Compound & Symmetry & Method & Result \\
\hline
W3MoTe4Se4 & Pm & PBE+D3(BJ) & density 9.105 g/cm³; mean distance to the nearest neighbour 2.614 Å; lattice constant a 6.094 Å; lattice constant b 3.358 Å; lattice constant c 13.17 Å; β of the conventional cell 94.13 ° \\
ZrHfBr5Cl & Cm & rev-vdW-DF2 & density 4.968 g/cm³; mean distance to the nearest neighbour 2.618 Å; lattice constant a 6.613 Å; lattice constant b 11.65 Å; lattice constant c 6.116 Å; β of the conventional cell 90.31 ° \\
Y4BiSb3 & Pm-3m, cubic & DFT (PBE) & density 6.370 g/cm³; mean distance to the nearest neighbour 3.118 Å; lattice constant a 6.235 Å; mean distance from Bi to its 6 nearest neighbours 3.118 Å; mean distance from Sb to its 6 nearest neighbours 3.118 Å \\
SrMgAlTaO6 & F-43m & DFT (PBE) & density 5.930 g/cm³; mean distance to the nearest neighbour 2.073 Å; lattice constant a 7.752 Å; mean distance from Sr to its 12 nearest neighbours 2.741 Å; mean distance from Mg to its 12 nearest neighbours 2.741 Å \\
YLuAl2O6 & R3, rhombohedral & DFT (PBEsol) & density 6.176 g/cm³; mean distance to the nearest neighbour 1.996 Å; lattice constant a 5.294 Å; lattice constant c 13.75 Å; mean distance from Al to its 6 nearest neighbours 1.974 Å \\
In3NAsSb & Cm & r2SCAN meta-GGA & density 6.054 g/cm³; mean distance to the nearest neighbour 2.397 Å; lattice constant a 18.05 Å; lattice constant b 4.097 Å; lattice constant c 8.439 Å; β of the conventional cell 102.6 ° \\
AlGa3P4 & P-43m & DFT (PBEsol) & density 3.702 g/cm³; mean distance to the nearest neighbour 2.358 Å; lattice constant a 5.446 Å; mean distance from Al to its 4 nearest neighbours 2.361 Å; mean distance from Ga to its 4 nearest neighbours 2.357 Å \\
ordered Cs0.5K0.5Na4Ba & P3m1, trigonal & DFT (PBEsol) & density 1.889 g/cm³; mean distance to the nearest neighbour 3.828 Å; lattice constant a 7.308 Å; lattice constant c 11.98 Å; mean distance from K to its 16 nearest neighbours 4.323 Å; mean distance from Cs to its 16 nearest neighbours 4.365 Å \\
SnPbCr2O8 & Immm & DFT (PBEsol) & density 6.864 g/cm³; mean distance to the nearest neighbour 1.942 Å; lattice constant a 6.198 Å; lattice constant b 6.575 Å; lattice constant c 6.624 Å; mean distance from Pb to its 6 nearest neighbours 2.143 Å \\
ordered LiAl0.5Ga0.5Te2 & I-4, tetragonal & DFT (PBEsol) & density 4.377 g/cm³; mean distance to the nearest neighbour 2.651 Å; lattice constant a 6.331 Å; lattice constant c 11.76 Å; mean distance from Ga to its 4 nearest neighbours 2.625 Å; mean distance from Al to its 4 nearest neighbours 2.623 Å \\
ordered Sr0.25Ca0.75Se & Pm-3m, cubic & DFT (PBEsol) & density 4.089 g/cm³; mean distance to the nearest neighbour 2.984 Å; lattice constant a 5.969 Å; mean distance from Sr to its 6 nearest neighbours 2.984 Å; mean distance from Ca to its 6 nearest neighbours 2.984 Å \\
Cd2Hg3ZnSe3Te3 & Cm, monoclinic & r2SCAN meta-GGA & density 6.714 g/cm³; mean distance to the nearest neighbour 2.667 Å; lattice constant a 16.55 Å; lattice constant b 4.442 Å; lattice constant c 10.57 Å; β of the conventional cell 105.7 ° \\